Cd4Be2STe5 in P3m1
functional: r2SCAN-L
formation energy from the elements: -0.4 eV/atom

Ca3SeC3 in P-6m2
functional: HSE
formation energy from the elements: -0.7 eV/atom

BaAs2 in C2/c
functional: PET-OMat-S (machine-learned potential)
formation energy from the elements: -0.8 eV/atom

NbPt in P4/nmm
functional: PET-OMAD-S (machine-learned potential)
formation energy from the elements: -0.4 eV/atom

Na3Sr2CaAsSb2 in Amm2
functional: GGA-PBEsol
formation energy from the elements: -0.8 eV/atom

ZrIrCuIn in F-43m
functional: LDA+SOC
formation energy from the elements: -0.4 eV/atom

Lu2C3N6 in C2/m
functional: GGA-PBEsol
formation energy from the elements: -0.8 eV/atom

InAl3P3Sb in Pmm2
functional: GGA-PBEsol
formation energy from the elements: -0.3 eV/atom